Computed values

Crystal & Case & Theory & Remark & Initial-state component of the Si 2p CLS vs. the same atom in the defect-free cell [eV] & Final-state component of the Si 2p CLS vs. the same atom in the defect-free cell [eV] \\
\hline
SiO2 on Si(001) (model 3) & Si atom (bonded to 2 O at 1.64 to 1.65 Å and 2 Si at 2.32 to 2.34 Å; 0.7 Å from the defect's centre; 0.9 Å into the Si from the interface) at a regular Si-Si bond with added H (charge 0; spin moment 1 μB; 0.5 Å into the Si from the interface) in a stack & PBEsol ΔSCF on HSE06 geometries & atoms' shifts narrowly missed their lab check; one small model of the interface; the passivant doesn't stay bonded at the defect; the named bond stays whole, and another breaks; the frozen core made Si's shifts 12% too large in test molecules & 0.10 & -0.03 \\